First-principles data

When Hg1 Pt1 Ti1 (P4/nmm) (under +2.4% shear between [100] and [001]) is calculated with MACE-MPA-0 (machine-learned potential), the strain energy E_s is 1.306 meV per atom and the shearing stress is 0.956 GPa.

When NaAg4Br5 (I4/mmm) (-0.8% biaxial strain in the (001) plane) is calculated with GFN1-xTB (tight binding), the strain energy E_s is 0.821 meV per atom and the average in-plane normal stress (+ tensile, − compressive) is -0.681 GPa.

We ran PBEsol on C3 Lu2 N6 (R32) (+2.25% biaxial strain parallel to (101̄0)) and found that its strain energy E_s is 8.212 meV per atom and its average in-plane normal stress (+ tensile, − compressive) is 3.997 GPa.

We ran PBEsol on ordered Sc₀.₂₅In₀.₂₅Al₀.₅N (R3m) (+1.5% biaxial strain parallel to (0001)) and found that its strain energy E_s is 7.022 meV per atom and its average in-plane normal stress (+ tensile, − compressive) is 7.525 GPa.

We ran PBEsol on Rb2LiBi (Cmcm) (-2% biaxial strain in the (001) plane) and found that its strain energy E_s is 2.561 meV per atom and its average in-plane normal stress (+ tensile, − compressive) is -0.527 GPa.

We ran r2SCAN+D3(BJ) on Hf4TiS6Se4 (P3m1) (-0.5% uniaxial strain along [1-100]) and found that its strain energy E_s is 0.240 meV per atom and its uniaxial stress (+ tensile, − compressive) is -0.671 GPa.

When Sb4 Se3 (R3̄m) (+2% uniaxial strain parallel to [11̄00]) is calculated with MACE-MPA-0+D3(BJ) (machine-learned potential), the strain energy E_s is 1.269 meV per atom and the uniaxial stress (+ tensile, − compressive) is 0.775 GPa.

When MgHg3S2Te2 (R3m) (-1% biaxial strain in the (0001) plane) is calculated with MACE-MPA-0 (machine-learned potential), the strain energy E_s is 1.575 meV per atom and the average in-plane normal stress (+ tensile, − compressive) is -0.804 GPa.